Calculated properties

Formula, Functional, Remark, Energy of the substitutional Mo above the most stable state of Mo there [eV], Energy of the pair of substitutional Mo and a vacancy on Ru sites above the most stable state of Mo there [eV], Energy of the Mo interstitial or interstitialcy above the most stable state of Mo there [eV]
Mo diffusion along the Σ13 (31-40)[0001] symmetric tilt grain boundary in hcp Ru, GGA-PBEsol, the same calculation in r2SCAN missed its lab check, 0.00, 1.51, 2.26